DFT results

NaPr(SeO4)2 (P-1), O vacancy, site 2i at 0.44 0.41 0.18
functional: r2SCAN with HSE06 band edges
remark: further charges may be stable
ZPL (e⁻ capture at q = +1): 4.41 eV
Franck–Condon relaxation energy on electron trapping by the +1 charge state: 1.17 eV
average phonon energy for electron capture in charge state +1: 59 meV
lower-bound estimate of the Huang–Rhys parameter S for electron trapping in charge state +1: 19.9
configuration-coordinate crossing-point barrier for electron capture by the +1 charge state: 2.26 eV
E$_{em}$ (radiative e⁻ capture, initial charge +1): 3.24 eV

C$_{32}$H$_{22}$F$_{10}$N$_{2}$O$_{6}$ (P-1), point defect $\mathrm{V_{F}}$, 2i site at (0.4, 0.01, 0.69)
functional: r2SCAN+rVV10 with HSE06 band edges
E$_{ZPL}$ (hole capture, initial charge -1): 2.01 eV
relaxation energy E$_{rel}$ (hole capture, initial charge -1): 0.49 eV
average phonon energy for hole capture in charge state -1: 127 meV
classical nonradiative hole-trapping barrier (defect charge -1 before capture): 1.18 eV
E$_{em}$ (radiative h⁺ capture, initial charge -1): 1.52 eV
spectral width of the emission at room temperature (h⁺ capture, initial q = -1): 0.59 eV